Calculated properties

r2SCAN+rVV10//rev-vdW-DF2 run on CH₂CHC/Rh(100) (remark: the same calculation in rev-vdW-DF2 missed its lab check) finished: formation energy ΔEf with respect to gaseous CH₄ and H₂ = 2.46 eV